Computed values

With harmonic transition-state theory on rev-vdW-DF2, we obtain for the dissociation of adsorbed RuO3 into adsorbed RuO2 and O on Si-precovered Ru(0001) (15.7 Si atoms per nm²) (lateral cell area: 1.02 nm²) (remark: this method missed its lab check on clean surfaces' barriers; the surface itself rearranges; an adsorbed state may be short-lived; the barrier may be far too high, as the path may not begin at the reactant's lowest pose; the layer is metastable; only an estimate, as no saddle converged) a log10 of the forward rate constant in s⁻¹ (200 °C) of 8.9, a log10 of the forward rate constant in s⁻¹ (300 °C) of 9.7 and a log10 of the forward rate constant in s⁻¹ (400 °C) of 10.2.